First-principles data

Formula & Case & Functional & Remark & Electronic energy change of the reaction, ΔE [eV] & Reaction Gibbs energy at 200 °C with all gaseous species at partial pressures of 1 bar [eV] & Reaction Gibbs energy at 300 °C with all gaseous species at partial pressures of 1 bar [eV] & Reaction Gibbs energy at 400 °C with all gaseous species at partial pressures of 1 bar [eV] \\
\hline
reaction Co(acac)3(g) + 2/3 Si3H8(g) → CoSi2(s) + 2 CH3CCH(g) + 3 CH2CO(g) + 3 CO(g) + 37/6 H2(g) & acac: acetylacetonate & r²SCAN+rVV10//rev-vdW-DF2 & this method missed its lab check, putting depositions too far uphill & 13.26 & 2.91 & 1.08 & -0.75 \\
reaction Ru(CO)$_{5}$(g) + 6 Al(C$_{2}$H$_{5}$)$_{3}$(g) → RuAl$_{6}$(s) + 9 C$_{2}$H$_{4}$(g) + 9 C$_{2}$H$_{6}$(g) + 5 CO(g) & - & RPBE//rev-vdW-DF2 & this method missed its lab check, putting depositions too far uphill & 0.45 & -9.77 & -11.76 & -13.68 \\
MoO$_{2}$I$_{2}$ (g) + 2 SiH$_{4}$ (g) = Mo (s) + 2 SiO (g) + 3 H$_{2}$ (g) + 2 HI (g) & - & RPBE//rev-vdW-DF2 & this method missed its lab check, putting depositions too far uphill & 3.54 & 0.89 & 0.39 & -0.12 \\
overall reaction RuO$_{4}$(g) + (4/5) Si$_{2}$H$_{6}$(g) → Ru(s) + (8/5) SiO(g) + (12/5) H$_{2}$O(g) & - & r²SCAN+rVV10//rev-vdW-DF2 & this method missed its lab check, putting depositions too far uphill & -4.48 & -5.73 & -6.05 & -6.36 \\